Simulation summary

* TiO2 with a rutile-type crystal structure, (111)-oriented I212121 film, biaxial misfit strain um = 0%, parent rutile cell axes ordered a ≤ b: DFT-PBEsol (remark: the same calculation in r2SCAN+rVV10 missed its lab check; its symmetry isn't settled; r2SCAN+rVV10 missed a lab check of how strain shifts anatase's soft mode; undoped rutile TiO2 comes out much too soft) fractional soft-mode contribution to ε_ion along a 0.93, Δε_soft/ε_ion along b 0.93